First-principles data

ordered BaZr₀.₅Ti₀.₅O₃ in Fm3̄m, no. 225 | PBEsol+U | atomic volume 13.5 Å³/atom
ScN, slab cut parallel to the (110) plane, approximately 10 Å thick, with Ta on the outermost Sc sites | LDA | work function φ 4.37 eV
Cu₂Pt in P2₁/m, no. 11 | r²SCAN | density of states N(E) averaged over approximately EF ± 0.2 eV 0.405 states/eV per atom
Pb3S2Se in Immm, (010) surface, 6.0 Å film | HSEsol | EA 2.85 eV
ordered Sn₀.₅Si₀.₂₅Ge₀.₂₅O₂ in Immm, no. 71 | LDA | hole effective mass (harmonic mean over directions) 1.333 m_0
SnScGeSbS₅ in P3m1, no. 156 | rVV10 | density 4.115 g/cm³ | mean nearest-neighbour distance 2.700 Å | unit-cell parameter a 3.915 Å | c-axis length 15.76 Å | mean bond length at the S site for 3-fold coordination 2.708 Å
Y₂BNBr₂, substitutional O impurity at the N site (ON) in a sheet, 1 out of 4 | PW91 | density of states N(E) averaged over approximately EF ± 0.4 eV 0.265 states/eV per atom
HfSiC2 in P3m1, Al substituting for Si (site 3 of 3), 1 in 9 | PBE (remark: doubtful) | cell spin magnetic moment 0.477 Bohr magnetons | largest on-site spin moment 0.023 Bohr magnetons
Al₆As₄SbP in Cm, no. 8 | PBE | static εr 11.9
InGa5N6 in P3m1, C substituting for N (site 1 of 6), 1 in 18 | PBEsol+D3(BJ) (remark: doubtful: it includes the strain energy of another functional's geometry) | substitution energy 3.70 eV
BiTlS₂ in R3̄m, no. 166, neutral Bi antisite on the Tl site (BiTl), in-plane strain: +1.5% biaxial, plane: (0001), cell size: 28 atoms, μi = μi(pure element) | RPBE (remark: doubtful: it includes the strain energy of another functional's geometry) | defect formation energy 1.18 eV
NaCuCo2O4 in P-1 | r²SCAN | atomic volume 9.1 Å³/atom
ZrO₂ (100) surface in P4₂/nmc, no. 137, 5.4 Å slab | PBEsol | specific surface energy 1.78 J/m2; vs experiment: ZrO2 (tetragonal, P42/nmc): mean surface energy 0.9 J/m² (nanostructure, surface enthalpy, nanocrystalline samples, area from XRD crystallite size, oxide melt solution calorimetry)
RuCoNi2PtAl5 in Amm2 | PET-OMat-S (machine-learned potential) | vt (polycrystal) 3.006 km s⁻¹ | elastic Debye temperature θD 428.0 K
Al₂Cu₃Co₃ in R3̄m, no. 166 | r²SCAN (remark: doubtful: it includes the strain energy of another functional's geometry) | formation energy per atom -0.10 eV atom⁻¹
NiPd in P3̄m1, no. 164 | LDA (remark: doubtful: it includes the strain energy of another functional's geometry) | formation energy per atom 0.11 eV atom⁻¹